First-principles data

Task: estimate the DFT-PBEsol result for orthorhombic Ni<sub>2</sub>Fe<sub>3</sub> (Fmmm) (-0.5% biaxial strain in the (001) plane).
Answer: longest Fe bond length in the first coordination shell 3.028 Å and strain component in the direction normal to (001) 0.445 %

Q: What does DFT-PBE give for rutile (titania)?
A: The Voigt–Reuss–Hill shear modulus is 109.1 GPa, the Hill Young's modulus E<sub>H</sub> is 278.4 GPa, the C<sub>11</sub> is 258.2 GPa, the C<sub>12</sub> is 169.4 GPa and the C<sub>13</sub> is 147.1 GPa.
In the lab, it shows a shear modulus of 112.4 GPa (rutile, ultrasonic), a Young's modulus of 293 GPa (rutile), a C11 of 267.4 GPa (rutile, single crystal), a C12 of 173.3 GPa (rutile, single crystal) and a C13 of 147 GPa (rutile, single crystal).

Task: estimate the DFT-PBEsol result for W2N (P-31m).
Answer: formation energy from the elements -0.18 eV atom⁻¹
Measurements on W2N (Fm-3m) find a formation enthalpy of -17.2 kcal/mol (298 K).

Task: estimate the PBE0@PBE result for trigonal Lu<sub>2</sub>Ge<sub>2</sub>O<sub>5</sub> (P-3m1) (at 8 GPa).
Answer: calculated E<sub>gap</sub> 1.97 eV

Task: estimate the PW91 result for A15 Mo3Ga (Pm-3n) (+2.25% biaxial strain in the (001) plane).
Answer: density of states within about 0.2 eV of the Fermi energy 0.484 states/eV per atom

Task: estimate the PBE+D3 result for rhombohedral ordered Al<sub>0.5</sub>In<sub>0.5</sub>GaS<sub>3</sub> (R3) (+3% uniaxial strain along [11-20]).
Answer: conduction-band effective mass 0.10 m_0

Task: estimate the MACE-MPA-0 (machine-learned potential) result for hexagonal RuPdGe (P6<sub>3</sub>/mmc).
Answer: average volume per atom 14.3 Å³ per atom

Q: What does DFT-PBE give for Sr2ZrRuO6 (P4/mmm) (remark: doubtful)?
A: The magnetization M is 0.21 μB per atom.

Q: What does DFT (r2SCAN) give for a sheet of NbS2Cl2?
A: The mean in-plane stiffness (2D Young's modulus) is 56.96 N/m.

Task: estimate the PET-OMat-S (machine-learned potential) result for TiWAl2Co2 (Pm).
Answer: formation energy from the elements -0.29 eV atom⁻¹

Q: What does DFT-PBE give for tetragonal Pt<sub>3</sub>Fe<sub>3</sub>TaSc (P-4m2) (+2% biaxial strain in the (001) plane, other dimensions held)?
A: The density of states within about 0.2 eV of the Fermi energy is 0.614 states/eV per atom, the spin polarization near E<sub>F</sub> is -87.91 %, the largest on-site spin moment is 2.302 Bohr magnetons, the energy relative to the unstrained structure is 14.88 meV atom⁻¹ and the average of the two in-plane principal stresses (tension taken as positive) is 7.602 GPa.

Task: estimate the MACE-MPA-0 (machine-learned potential) result for orthorhombic ordered RbCl<sub>0.6</sub>Br<sub>0.4</sub> (Immm) (+1% biaxial strain in the (001) plane, other dimensions held).
Answer: energy relative to the unstrained structure 0.665 meV atom⁻¹ and average of the two in-plane principal stresses (tension taken as positive) 0.268 GPa

Task: estimate the GW (G₀W₀@PBE) result for InGaS2 (R3m).
Answer: calculated E<sub>gap</sub> 1.87 eV

Q: What does PBE+D3(BJ) give for rhombohedral Ga<sub>7</sub>PAs<sub>6</sub> (R3m) (-1.2% biaxial strain in the (0001) plane)?
A: The harmonic average of the effective mass of holes over crystal directions is 0.085 m_0.

Q: What does DFT (LDA) give for NaKTaNbO6 (R3)?
A: The minimum optical phonon frequency ω<sub>min</sub> at the Γ point (imaginary modes negative) is 52.07 1/cm.

Q: What does DFT-PBEsol give for CsAuC2N2 (R-3)?
A: The conduction-band effective mass is 0.77 m_0.

Q: What does DFT-PBE give for hexagonal SnInAg<sub>2</sub> (P-6m2)?
A: The formation energy from the elements is 0.06 eV atom⁻¹.

Q: What does DFT (r2SCAN) give for KH2N (I-4) (at 2 GPa)?
A: The conduction-band effective mass is 0.54 m_0.

Task: estimate the MACE-MPA-0+D3(BJ) (machine-learned potential) result for monoclinic VTi<sub>3</sub>O<sub>8</sub> (Cm) (-3% biaxial strain in the (001) plane).
Answer: average volume per atom 11.7 Å³ per atom

Q: What does hybrid DFT (HSE06) give for trigonal ordered CuIn<sub>0.5</sub>Ga<sub>0.5</sub>O<sub>2</sub> (P-3m1)?
A: The calculated min. direct gap is 2.394 eV.

Task: estimate the DFT (r2SCAN) result for Ag2Cu2PF (P4mm) (at 20 GPa).
Answer: average volume per atom 12.6 Å³ per atom

Task: estimate the DFT (LDA) result for monoclinic HgMg<sub>2</sub>S<sub>2</sub>Se (Cm).
Answer: average volume per atom 23.8 Å³ per atom

Task: estimate the DFT-PBEsol result for a 2D form of ZnSnTe<sub>2</sub> (+3% biaxial strain in its plane) (remark: without LO-TO splitting).
Answer: highest-frequency Γ mode without LO–TO splitting 197 1/cm

Task: estimate the PBE+D3(BJ) result for rhombohedral AgLiF<sub>2</sub> (R-3m) (-3% uniaxial strain along [1-100], other dimensions held).
Answer: conduction-band effective mass 1.05 m_0

Task: estimate the PET-MAD-S 1.6 (machine-learned potential) result for Sn2Ge3Si7 (Cm).
Answer: bulk modulus 71 GPa

Q: What does DFT-PBEsol give for monoclinic Zr<sub>2</sub>CoNaF<sub>11</sub> (C2/m) (+2% uniaxial strain along [010], other dimensions held) (remark: doubtful)?
A: The energy relative to the unstrained structure is 2.267 meV atom⁻¹.

Q: What does DFT (LDA) give for rhombohedral ordered Mg<sub>0.5</sub>Zn<sub>0.5</sub>O (R-3m) (-1% biaxial strain in the (0001) plane)?
A: The energy relative to the unstrained structure is 2.279 meV atom⁻¹ and the average of the two in-plane principal stresses (tension taken as positive) is -4.026 GPa.

Task: estimate the PW91 result for hexagonal GaN (gallium(III) nitride) (P6<sub>3</sub>/mmc).
Answer: formation energy from the elements 0.12 eV atom⁻¹
In the lab, GaN (P63mc) shows a formation enthalpy of -37.7 kcal/mol, or -0.817 eV/atom (N2 equilibrium pressure).

Q: What does LDA (VWN) give for hexagonal Ba<sub>3</sub>LiN (P6<sub>3</sub>/mmc)?
A: The density of states within about 0.2 eV of the Fermi energy is 0.783 states/eV per atom.

Task: estimate the DFT-PBEsol result for CdSnO3 (C2/m) (-1% biaxial strain in the (010) plane) (remark: doubtful).
Answer: harmonic average of the effective mass of holes over crystal directions 2.550 m_0

Task: estimate the SCAN result for B2 W<sub>0.5</sub>Mo<sub>0.5</sub>.
Answer: average volume per atom 15.6 Å³ per atom

Task: estimate the r²SCANh result for tetragonal NiPtZr<sub>2</sub>Ge<sub>2</sub> (P-4m2).
Answer: calculated E<sub>gap</sub> 0.89 eV